Calculated properties

Compound	Symmetry	Functional	Result
Na6Zn4O6(O2)	No. 2	r2SCAN+rVV10	mean surface energy of the equilibrium shape 0.71 J/m²; share of the equilibrium shape on its main form of face 21 %; flatness of the equilibrium shape 1.1; elongation of the equilibrium shape 1.255; sphericity of the equilibrium shape 0.91; formation energy of a 5 nm particle -1.380 eV per atom
B2 CoGa	Pm-3m	PBEsol	mean surface energy of the equilibrium shape 1.682 J/m²; flatness of the equilibrium shape 1; elongation of the equilibrium shape 1; sphericity of the equilibrium shape 0.91; formation energy of a 5 nm particle -0.172 eV per atom